Computed values

Compound	System	Method	Remark	Transition-state energy relative to the separated reactants [eV]	Energy barrier with respect to the adsorbed state [eV]
a-HfO2 slab with 6.7 surface OH per nm²	reaction O-[C4H12NSi]* + Hf(NEtMe)4 → O-Hf(NEtMe)3* + [C4H12NSi]NEtMe (Hf(NEtMe)4 = tetrakis(ethylmethylamido)hafnium) at a full inhibitor layer of bis(dimethylamino)dimethylsilane (bound by SiMe2(NMe2)2 + H* → SiC4H12N* + C2H7N; 1.7 per nm²), 1.19 nm² supercell	ωB97M-V//r2SCAN+rVV10	not checked against measurements; a higher saddle may lie on the way; from a constrained structure, not a true saddle; one patch of a glass that a learned potential made; other bonds change too; the true top may be higher	0.75	1.93